crystal	symmetry	theory	remark	formation energy [eV/atom]
Mn5Ti4Y	P4/mmm, no. 123	PBEsol	-	-0.1
CuLi8	I4/mmm, no. 139	SCAN	doubtful: it includes the strain energy of another functional's geometry	0.0
Au4CaP2	Cmmm, no. 65	MS-PBEl	doubtful: it includes the strain energy of another functional's geometry	-0.3
CoZn2Nb	P4/mmm, no. 123	HSE06	-	0.2
Gd2CrO6	I-42m	PBEsol	-	-2.8
LiH2I	P2_1/m, no. 11	rev-vdW-DF2	-	-0.7
Bi2MnBa3O9	P-3m1, no. 164	TM	-	-2.1
ScPTe	P4/nmm, no. 129	SCAN+rVV10	-	-1.1
Ti2GeN	P6_3/mmc, no. 194	TPSS	doubtful: it includes the strain energy of another functional's geometry	-1.3
MnBSi	P2_1/m, no. 11	r²SCAN	-	-0.2
AlGa6N3Sb4	R3m, no. 160	r²SCAN	-	0.1
Sr3RuS6	R-3c	r²SCAN	-	-1.3